Calculated properties

## a-In–Ga–Zn–O with cation ratio In:Ga:Zn = 1:2:1, Zn atom (bonded to 5 O; 2.81 Å from the defect) at an O vacancy holding two H (charge +2; as one H on metal and a hydroxyl; the missing O was bonded to 2 Ga and 1 Zn; nearest metals Ga at 1.7 Å, Zn at 2.1 Å, Ga at 2.9 Å, Ga at 3.1 Å and Zn at 3.3 Å)
r2SCAN meta-GGA results
remark: not checked against measurements; a learned potential made the glass; includes a lasting rearrangement of the glass; without the cell's charged background, about 0.2 eV higher per unit of positive charge; with the core hole its sign may differ
Zn 1s binding energy shift without final-state effects, relative to the Zn average in the defect-free film: -0.18 eV
initial-state Zn 1s core-level binding energy shift relative to the same atom in the defect-free structure: 0.33 eV

## amorphous In-Ga-Zn oxide (In:Ga:Zn = 3:1:1), Zn atom (bonded to 4 O; 3.81 Å from the defect) at an O vacancy (charge 0; the missing O was bonded to 4 In; nearest metals In at 1.8 Å, In at 1.9 Å, In at 2.3 Å, In at 2.8 Å and Zn at 3.8 Å)
r2SCAN meta-GGA results
remark: not checked against measurements; a learned potential made the glass; the structure isn't a minimum in HSE06; includes a lasting rearrangement of the glass; with the core hole its sign may differ
Zn 1s binding energy shift without final-state effects, relative to the Zn average in the defect-free film: 0.10 eV
initial-state Zn 1s core-level binding energy shift relative to the same atom in the defect-free structure: -0.04 eV

## amorphous gallium zinc oxide with an atomic Ga:Zn ratio of 2:1, Zn atom (bonded to 4 O; 3.44 Å from the defect) at interstitial H (charge -1; as H on metal; nearest metals Zn at 1.7 Å, Ga at 1.7 Å, Ga at 2.8 Å, Ga at 3.0 Å and Ga at 3.4 Å)
r2SCAN meta-GGA results
remark: not checked against measurements; a learned potential made the glass; usually not the lowest form at this charge; without the cell's charged background, about 0.2 eV higher per unit of positive charge; with the core hole its sign may differ
Zn 1s binding energy shift without final-state effects, relative to the Zn average in the defect-free film: 0.44 eV
initial-state Zn 1s core-level binding energy shift relative to the same atom in the defect-free structure: -0.27 eV

## amorphous indium zinc oxide with an atomic In:Zn ratio of 1:2, Zn atom (bonded to 3 O; to 4 O without the defect; 2.43 Å from the defect) at an O vacancy holding one H (charge +1; as H on metal; the missing O was bonded to 5 Zn; nearest metals Zn at 1.9 Å, Zn at 2.0 Å, Zn at 2.1 Å, Zn at 2.4 Å and Zn at 2.5 Å)
r2SCAN meta-GGA results
remark: not checked against measurements; a learned potential made the glass; without the cell's charged background, about 0.2 eV higher per unit of positive charge; with the core hole its sign may differ
Zn 1s binding energy shift without final-state effects, relative to the Zn average in the defect-free film: 0.66 eV
initial-state Zn 1s core-level binding energy shift relative to the same atom in the defect-free structure: 0.41 eV